Computed values

TiZrCN [R3m] / DFT (PBEsol) / density of states within about 0.2 eV of the Fermi level: 0.300 states/eV per atom / mean Fermi velocity: 6.635 10⁵ m/s
A15 Ti3Ir, uniaxial [001] strain of +2% / DFT (PBEsol) / density of states within about 0.2 eV of the Fermi level: 1.323 states/eV per atom / energy relative to the unstrained cell: 1.016 meV/atom / uniaxial stress, positive in tension: 1.379 GPa
La2TiAlSe6 [Fm-3m] / AM05 / density of states within about 0.2 eV of the Fermi level: 0.656 states/eV per atom
Cd4SSe3 [P4/mmm] / DFT (LDA) / density of states within about 0.2 eV of the Fermi level: 0.301 states/eV per atom
La2Pd4Al3Si [P-4m2], +2.4% (100) biaxial strain, out-of-plane dimension fixed / hybrid DFT (HSE06) (remark: doubtful) / density of states within about 0.2 eV of the Fermi level: 0.484 states/eV per atom
MoAl4 [I4/m] / DFT (r2SCAN) / density of states within about 0.2 eV of the Fermi level: 0.474 states/eV per atom
Co2MnGa [P4/mmm], starting from P4/mmm structure 2 / DFT (r2SCAN) / density of states within about 0.2 eV of the Fermi level: 0.776 states/eV per atom / mean Fermi velocity: 2.377 10⁵ m/s / spin polarisation near the Fermi level: -6.88 % / shear modulus (Hill average): 92.54 GPa / Young's modulus (Hill average): 236.8 GPa / elastic constant C11: 336.2 GPa
MnCo3Pt2Ni2 [P-4m2], under 16 GPa pressure / MS-B86bl / density of states within about 0.2 eV of the Fermi level: 0.551 states/eV per atom / spin polarisation near the Fermi level: -27.99 % / largest spin moment on one atom: 3.522 μB
MgPd5Al4 [P4/mmm], -2% biaxial strain in the (100) plane / DFT (LDA) / density of states within about 0.2 eV of the Fermi level: 0.337 states/eV per atom
Mn3Fe2Ni2 [R3m] / hybrid DFT (HSE06) / density of states within about 0.2 eV of the Fermi level: 0.962 states/eV per atom
ZrW2NbC4 [C2/m], +2.4% (001) biaxial strain / AM05 / density of states within about 0.2 eV of the Fermi level: 0.307 states/eV per atom
UAs [Pm-3m] / hybrid DFT (HSE06) / density of states within about 0.2 eV of the Fermi level: 0.499 states/eV per atom / spin polarisation near the Fermi level: 85.04 % / largest spin moment on one atom: 2.540 μB [measured: UAs (phase not stated): ordered moment = 2.2 μB (for U, 4.2 K, +--+ antiferromagnetic structure, neutron diffraction)]
IrNi [Pm-3m] / revTPSS / density of states within about 0.2 eV of the Fermi level: 1.152 states/eV per atom / mean Fermi velocity: 4.083 10⁵ m/s
cerium fluorosulfide [P4/nmm] / DFT (PBEsol) (remark: doubtful) / density of states within about 0.2 eV of the Fermi level: 2.315 states/eV per atom
VRu3 [I4/mmm] / DFT (r2SCAN) / density of states within about 0.2 eV of the Fermi level: 1.053 states/eV per atom / mean Fermi velocity: 4.445 10⁵ m/s
RhAgRu6 [P2/m] / DFT (r2SCAN) / density of states within about 0.2 eV of the Fermi level: 1.031 states/eV per atom / shear modulus (Hill average): 148.9 GPa / Young's modulus (Hill average): 378.4 GPa / Poisson's ratio (Hill average): 0.270 / longitudinal speed of sound in a polycrystal: 6.244 km/s / transverse speed of sound in a polycrystal: 3.503 km/s